Calculated properties

compound; symmetry; functional; result; experiment
lambda-Ta2O5; Pbam; DFT-r2SCAN; high-frequency dielectric constant ε_∞ 5.31; Ta2O5 (phase not stated): electronic permittivity = 4.8
NaTiF5; Immm; DFT-PBEsol; "high-frequency dielectric constant ε_∞ 2.20; frequency of the softest optical mode at the Brillouin-zone center 38 1/cm; highest Γ-point phonon frequency including LO–TO splitting 753 1/cm; birefringence in the static limit 2.67; wavenumber of the lowest infrared-active vibration 88 1/cm"; -
CdBrF; P4/nmm; DFT-r2SCAN; high-frequency dielectric constant ε_∞ 4.09; -
CuAu-ordered CuInS2; P-4m2; DFT-r2SCAN; "high-frequency dielectric constant ε_∞ 9.06; frequency of the softest optical mode at the Brillouin-zone center 67 1/cm; highest Γ-point phonon frequency including LO–TO splitting 329 1/cm; dielectric factor 1/ε∞ − 1/ε0 in the Fröhlich coupling 0.0280"; CuInS2 (I-42d): electronic permittivity = 6.3 (298 K, from refractive index squared)
Rb2BiCl3F2; P21/m; DFT-r2SCAN; high-frequency dielectric constant ε_∞ 2.98; -
CaMgZnN2; P-3m1; DFT-r2SCAN; "high-frequency dielectric constant ε_∞ 6.00; frequency of the softest optical mode at the Brillouin-zone center 113 1/cm; highest Γ-point phonon frequency including LO–TO splitting 630 1/cm; wavenumber of the lowest infrared-active vibration 113 1/cm; birefringence in the static limit 1.18"; -
SrBe3O4; P-62c; DFT-r2SCAN; "high-frequency dielectric constant ε_∞ 2.98; frequency of the softest optical mode at the Brillouin-zone center 98 1/cm; highest Γ-point phonon frequency including LO–TO splitting 1108 1/cm; mean infrared-active phonon frequency 225 1/cm"; -
K2NiF6; Fm-3m; DFT-r2SCAN; high-frequency dielectric constant ε_∞ 2.35; -
RbTh2PdAs3; P-6m2; DFT-r2SCAN; high-frequency dielectric constant ε_∞ 12.42; -
gamma-Na2MoO4; -; DFT-r2SCAN; "high-frequency dielectric constant ε_∞ 2.65; wavenumber of the softest optical phonon 33 1/cm; highest Γ-point phonon frequency including LO–TO splitting 918 1/cm; Na vibrational wavenumber (in phase with its own images) 180 1/cm"; -
LiCaYN2; P3m1; DFT-r2SCAN; high-frequency dielectric constant ε_∞ 6.31; -
BiO(IO3); P21/c; DFT-r2SCAN; high-frequency dielectric constant ε_∞ 5.27; -
RbPd2Se3; R-3m; DFT-r2SCAN; high-frequency dielectric constant ε_∞ 10.35; -
LiBH4; P212121; DFT-r2SCAN; "high-frequency dielectric constant ε_∞ 2.46; frequency of the softest optical mode at the Brillouin-zone center 106 1/cm; highest Γ-point phonon frequency including LO–TO splitting 2495 1/cm; mean infrared-active phonon frequency 211 1/cm"; -
Pb2SnI2Cl4; R-3m; DFT-r2SCAN; high-frequency dielectric constant ε_∞ 4.92; -
Y2ZrO5; P-1; DFT (LDA); "high-frequency dielectric constant ε_∞ 4.53; frequency of the softest optical mode at the Brillouin-zone center 100 1/cm; highest Γ-point phonon frequency including LO–TO splitting 721 1/cm; mean infrared-active phonon frequency 264 1/cm"; -
Tb3CuGeO7; P63; DFT-r2SCAN; "high-frequency dielectric constant ε_∞ 4.47; frequency of the softest optical mode at the Brillouin-zone center 72 1/cm; highest Γ-point phonon frequency including LO–TO splitting 807 1/cm; mean infrared-active phonon frequency 190 1/cm"; -
PbBiO2Br; Cmcm; DFT-HSE06; "high-frequency dielectric constant ε_∞ 5.27; frequency of the softest optical mode at the Brillouin-zone center 59 1/cm; highest Γ-point phonon frequency including LO–TO splitting 562 1/cm"; -
GeCl3; R-3; DFT-r2SCAN; high-frequency dielectric constant ε_∞ 2.72; -
Rb5Na7Lu4F24; P2; DFT-r2SCAN; "high-frequency dielectric constant ε_∞ 2.02; frequency of the softest optical mode at the Brillouin-zone center 34 1/cm; highest Γ-point phonon frequency including LO–TO splitting 487 1/cm"; -
Na3Sb(AsF6)2F6; P-3; DFT-r2SCAN; "high-frequency dielectric constant ε_∞ 1.85; frequency of the softest optical mode at the Brillouin-zone center 46 1/cm; highest Γ-point phonon frequency including LO–TO splitting 742 1/cm"; -
SrB2O4; Pbcn; DFT-r2SCAN; high-frequency dielectric constant ε_∞ 2.67; -
NaGaO2; R-3m; DFT-r2SCAN; "high-frequency dielectric constant ε_∞ 3.30; wavenumber of the softest optical phonon 174 1/cm; highest Γ-point phonon frequency including LO–TO splitting 627 1/cm; dielectric factor 1/ε∞ − 1/ε0 in the Fröhlich coupling 0.206"; -
LiICl2; R-3m; DFT-r2SCAN; high-frequency dielectric constant ε_∞ 3.73; -